Within PBE, the (010) alpha-tin monosulfide surface (8.1 Å film) is found to have an electron affinity χ of 4.02 eV. As measured, SnS (Pnma) has an electron affinity of 3.65 eV (single crystal, 300 K, XPS and IPES).
The (010) surface of SnGeN2 [Ima2] (11.5 Å film) was studied in PBEsol, where its ionization potential equals 4.51 eV.